First-principles data

InGaAs2 (space group P3m1) | PET-OMAD-S (machine-learned potential) | formation enthalpy -0.22 eV atom⁻¹
orthorhombic lead strontium zirconium oxide PbSrZr₂O₆ (space group Cmmm, orthorhombic) | MACE-MPA-0 (machine-learned potential) | volume 14.5 Å³ per atom
BiSBr, sheet, -1.5% biaxial strain in its plane | GGA-PBEsol (remark: without LO-TO splitting) | top zone-centre optical mode 246 1/cm
SrCuSb (space group P63/mmc), +2% uniaxial strain along [0001], other dimensions held | r²SCAN | average distance from each atom to its closest neighbor 2.889 angstrom | d_min(Sb–first shell) 2.606 angstrom | longest Sb bond length in the first coordination shell 2.606 angstrom
trigonal Hf₅S₆Se₄ (space group P3m1, trigonal), under biaxial strain of +2% in the (0001) plane | PBE+D3(BJ) | theoretical direct band gap 1.036 eV
orthorhombic InB₇N₄P₄ (space group Pmm2, orthorhombic) | PBE+D3(BJ) | calculated density 3.012 g cm⁻³ | average distance from each atom to its closest neighbor 1.607 angstrom | lattice constant a 5.962 angstrom | lattice parameter b 6.585 angstrom | c lattice constant 5.201 angstrom | mean distance d_avg of the 3 nearest atoms from the In site 2.078 angstrom
PtNi3Si4 (space group R3), -1.5% biaxial strain in the (0001) plane | GGA-PBE | density of states within about 0.2 eV of the Fermi energy 0.391 states/eV per atom | strain energy 3.367 meV atom⁻¹ | half-trace of the in-plane stress tensor (compression negative) -2.924 GPa
orthorhombic iron carbide Fe₃C (space group Cmcm, orthorhombic), pressurized to 6 GPa | GGA-PBE | net magnetization 1.26 Bohr magnetons per atom; vs experiment: Fe3C (cementite, Pnma) at ambient pressure: saturation moment per atom = 1.2 μB (291 K, average per Fe atom at 18 C)